According to GW (G₀W₀@r²SCAN), Cu2MgS3SeSi (Cm) has a theoretical largest E_g near the Fermi energy of 2.302 eV and a theoretical E_LUMO − E_HOMO of 2.302 eV.

At the hybrid DFT (HSE06) level, Al3In2N7Sc2 (R-3m) shows a theoretical largest E_g near the Fermi energy of 2.542 eV and a theoretical E_LUMO − E_HOMO of 2.542 eV.